Calculated properties

Crystal & Space group & Method & K_MCA (> 0 for an easy axis) [MJ/m³] & Orbital moment m_orb of the most strongly magnetic element [Bohr magnetons] & Poisson's ratio (Voigt–Reuss–Hill average) & Longitudinal sound speed in the polycrystalline material [km/s] & Transverse wave speed cT in a polycrystalline solid [km/s] & θD from elastic constants [K] \\
\hline
orthorhombic Fe2Co3PdNi2 & Cmmm & LDA & 0.053 & 0.060 & 0.305 & 6.362 & 3.373 & 507.7 \\